Computed values

[PBE0] ScGaAl2N4 [P3m1]: calculated Eg (direct) = 5.022 eV
[GGA-PBEsol] B-Ta2O5 [No. 15], [001], [010] shear strain component = +6.75% (remark: doubtful): hole conductivity effective mass (directional harmonic mean) = 4.282 m_0